Calculated properties

compound; symmetry; case; theory; remark; result
NaAg4Br5; C2/m; -; PBE; -; hole mass (harmonic mean over directions) 0.756 m_e
CdSnO3 (cadmium metastannate); C2/m, No. 12; -2% (001) biaxial strain; LDA; doubtful; energy relative to the unstrained cell 4.796 meV/atom
TiSiO4; F-43m; -; PBE; -; mean electron effective mass 3.84 m_e
CuCo5S8 (copper cobalt sulfide); F-43m, No. 216; -; PET-OMat-S (machine-learned potential); -; formation energy -0.43 eV/atom